the second transition state in the aqueous oxidation of the Ge-Ge bond of GeHF2-GeH3 (a cluster model of germanium) by peracetic acid (3 further explicit waters, etchant at 1 mol/L, multistep oxidation; at this point: 2 Ge-O bonds form, Ge-Ge breaks and O-O breaks) was studied in ωB97M-V/SMD//B3LYP-D4, where its Wiberg bond index of the Ge–Ge bond to the leaving group equals 0.67, its intrinsic atomic orbital (IAO) charge on the Ge center equals 1.22 e and its net atomic charge of the leaving Ge from IAO population analysis equals 0.27 e.